When the reaction HfCp(OMe)3 → HfC8H12O3* + H* + H* (in which further bonds part too; HfCp(OMe)3 = (cyclopentadienyl)trimethoxohafnium) on bare W(110) (1.13 nm² cell) is calculated with r2SCAN+rVV10, the C-H distance at the transition state (a bond that the reaction breaks) is 1.32 Å, the lower bound on the transition state's imaginary frequency is 334 cm-1 and the zero-point correction to the transition-state energy (relative to the separated reactants) is -0.24 eV.
We ran r2SCAN+rVV10 on the reaction C2H5* + H* → C2H6(g) (recombinative desorption) at two bonded surface atoms (Ga-C2H5 and N-H) on otherwise clean GaN(10-10) (1.32 nm² cell) and found that its C-H distance at the transition state (a bond that the reaction forms) is 1.38 Å, its Ga-C distance at the transition state (a bond that the reaction breaks) is 2.20 Å, its N-H distance at the transition state (a bond that the reaction breaks) is 1.46 Å and its lower bound on the transition state's imaginary frequency is 1513 cm-1.
We ran r2SCAN+rVV10 on the reaction BuCCH → C6H9* + H* (by C-H scission; BuCCH = 1-hexyne) on pristine Mo(110) (1.12 nm² cell) and found that its C-H distance at the transition state (a bond that the reaction breaks) is 1.40 Å, its lower bound on the transition state's imaginary frequency is 956 cm-1 and its zero-point correction to the transition-state energy (relative to the separated reactants) is -0.18 eV.
When the reaction Ru(dmbd)(CO)3 → C9H9O3Ru* + H* (by C-H scission; Ru(dmbd)(CO)3 = tricarbonyl(2,3-dimethylbutadiene)ruthenium) on bare Ru(0001) (1.01 nm² cell) is calculated with r2SCAN+rVV10, the C-H distance at the transition state (a bond that the reaction breaks) is 1.55 Å and the lower bound on the transition state's imaginary frequency is 849 cm-1.
We ran r2SCAN+rVV10 on the reaction AlEt3 → C6H14Al* + H* (by C-H scission; AlEt3 = triethylaluminium) on bare Cu(111) (0.88 nm² cell) (remark: crowded by its periodic images) and found that its C-H distance at the transition state (a bond that the reaction breaks) is 2.58 Å, its lower bound on the transition state's imaginary frequency is 496 cm-1 and its zero-point correction to the transition-state energy (relative to the separated reactants) is -0.20 eV.